First-principles data

When Mo(NtBu)2(NMe2)2 adsorbed on amorphous Si3N4 with 4.3 NH2 and 4.3 NH per nm² (coverage 0.43 per nm², intact) is calculated with RPBE-D3//r²SCAN+rVV10 (remark: not checked against measurements; partly dissociated, with a bond stretched by over 18%; one small patch, and a learned potential made the glass; the surface is metastable, as it has a lower form; a bond of the surface opens), the E_slab+ads − E_slab − E_ads,free is -1.51 eV.
We ran r²SCAN + Landauer transport on the bcc W(110) / L12 Al3Sc(111) junction (bottom layer first, 12 lower to 3 upper surface cells, strain at most 2.6%, close-packed rows parallel) (remark: this method missed its lab check on sharp joins of pure metals; an idealized interface) and found that its specific resistance is 2.49 fΩ m², its average electron reflection coefficient, incident from the bottom W is 68.8 %, its ⟨R⟩ from the top Al₃Sc side is 55.0 % and its Landauer–Büttiker conductance per unit area is 0.2484 ×10¹⁵ S/m².